{"formula": "SrAu3Sb2", "sg": "P-1, no. 2", "xc": "r2SCAN+rVV10", "ωp [eV]": 2.08, "rms Fermi velocity ⟨v_F²⟩^(1/2) [×10⁵ m/s]": 4.90, "resistivity–mean free path product (ρλ) [×10⁻¹⁶ Ω m²]": 61.2, "ωp,min [eV]": 1.45, "maximum plasma frequency [eV]": 2.55, "best-axis ρλ [×10⁻¹⁶ Ω m²]": 44.2}
{"formula": "GdOs2Al2B", "sg": "P4/mmm", "xc": "r2SCAN", "ωp [eV]": 3.52, "rms Fermi velocity ⟨v_F²⟩^(1/2) [×10⁵ m/s]": 4.72, "resistivity–mean free path product (ρλ) [×10⁻¹⁶ Ω m²]": 20.0, "ωp,min [eV]": 3.32, "maximum plasma frequency [eV]": 3.89, "best-axis ρλ [×10⁻¹⁶ Ω m²]": 18.9}
{"formula": "La4RuCu", "sg": "C2/c", "xc": "r2SCAN", "ωp [eV]": 2.33, "rms Fermi velocity ⟨v_F²⟩^(1/2) [×10⁵ m/s]": 2.33, "resistivity–mean free path product (ρλ) [×10⁻¹⁶ Ω m²]": 22.9, "ωp,min [eV]": 2.15, "maximum plasma frequency [eV]": 2.58, "best-axis ρλ [×10⁻¹⁶ Ω m²]": 18.8}
{"formula": "YHg2", "sg": "P6/mmm, no. 191", "xc": "r2SCAN", "ωp [eV]": 5.27, "rms Fermi velocity ⟨v_F²⟩^(1/2) [×10⁵ m/s]": 6.95, "resistivity–mean free path product (ρλ) [×10⁻¹⁶ Ω m²]": 13.3, "ωp,min [eV]": 4.55, "maximum plasma frequency [eV]": 6.49, "best-axis ρλ [×10⁻¹⁶ Ω m²]": 8.68}
{"formula": "MgPtCu2", "sg": "I-4m2, no. 119", "xc": "r2SCAN", "ωp [eV]": 6.85, "rms Fermi velocity ⟨v_F²⟩^(1/2) [×10⁵ m/s]": 9.96, "resistivity–mean free path product (ρλ) [×10⁻¹⁶ Ω m²]": 10.6, "ωp,min [eV]": 6.22, "maximum plasma frequency [eV]": 7.96, "best-axis ρλ [×10⁻¹⁶ Ω m²]": 7.75}
{"formula": "Pd6InO8", "sg": "Fm-3m, no. 225", "xc": "r2SCAN", "ωp [eV]": 1.58, "rms Fermi velocity ⟨v_F²⟩^(1/2) [×10⁵ m/s]": 1.75, "resistivity–mean free path product (ρλ) [×10⁻¹⁶ Ω m²]": 35.7}
{"formula": "Dy3Ru4Si12", "sg": "Cmce, no. 64", "xc": "r2SCAN", "ωp [eV]": 1.91, "rms Fermi velocity ⟨v_F²⟩^(1/2) [×10⁵ m/s]": 3.33, "resistivity–mean free path product (ρλ) [×10⁻¹⁶ Ω m²]": 48.3, "ωp,min [eV]": 1.86, "maximum plasma frequency [eV]": 1.95, "best-axis ρλ [×10⁻¹⁶ Ω m²]": 46.2}
{"formula": "CaAu3Sn2", "sg": "C2/m, no. 12", "xc": "r2SCAN", "ωp [eV]": 4.41, "rms Fermi velocity ⟨v_F²⟩^(1/2) [×10⁵ m/s]": 7.34, "resistivity–mean free path product (ρλ) [×10⁻¹⁶ Ω m²]": 19.7, "ωp,min [eV]": 3.60, "maximum plasma frequency [eV]": 4.88, "best-axis ρλ [×10⁻¹⁶ Ω m²]": 16.5}